Computed values

formula & symmetry & case & functional & remark & result & measured \\
\hline
ZnPdRhHf & #119 & - & HSE & - & elastic-constant Debye temperature TD 317.2 K & - \\
Ru5WSi4 & #123 & - & PBEsol+SOC & doubtful & electronic density of states near the Fermi level (within about 0.2 eV) 0.255 states/eV per atom & - \\
AlCoMn2 & #216 & +0.5% uniaxial strain along [001] & r²SCAN & - & density 6.309 g cm⁻³; ⟨dNN⟩ 2.558 Å; shortest Al–neighbor distance in the first coordination shell 2.558 Å; maximum first-shell Al–neighbour separation r_max 2.558 Å; average lateral strain -0.232 % & - \\
GaInS2 & R-3m & - & MACE-MPA-0 (machine-learned potential) & - & lowest zone-centre optic mode frequency (negative when imaginary) -62.87 1/cm & - \\
Co4Ru2ScZrC2 & #139 & - & WC & - & net magnetization 0.09 μB per atom & - \\
GaPtNiCa2 & #44 & - & GGA-PBEsol & without LO-TO splitting & highest optical phonon frequency at Γ 234 1/cm & - \\
SrNi2Ge2 & I4/mmm & - & r²SCAN & - & ρ × λ parallel to the c axis 14.40 10⁻¹⁶ Ω m² & - \\
Li2AcInSe3S & Cm & - & SCAN0 & - & calculated bandgap 3.94 eV & - \\
BaNiCu & P-6m2 & - & r²SCAN & - & electronic density of states near the Fermi level (within about 0.2 eV) 0.602 states/eV per atom; mean Fermi velocity ⟨vF⟩ 4.056 10⁵ m/s; free-carrier plasma energy averaged over all directions 3.651 eV; Drude ħω_p (ab-plane component) 4.055 eV; intraband plasma frequency ωp (E ∥ c) 2.668 eV; ρ × λ (directional average) 17.57 10⁻¹⁶ Ω m² & - \\
ordered Sn0.375Si0.125Ge0.5 & #38 & - & SCAN & - & volume per atom 26.9 Å3/atom & - \\
6R-PbI2 & - & - & DSH & - & calculated bandgap 3.38 eV & PbI2 (P-3m1): band gap 2.5 eV \\
LiIrTe2 & P-3m1 & - & r²SCAN & - & density 8.563 g cm⁻³; ⟨dNN⟩ 2.757 Å; unit-cell parameter a 4.105 Å; unit-cell edge length c 6.037 Å; mean bond length between the Te site and its 6 nearest neighbours 2.816 Å & - \\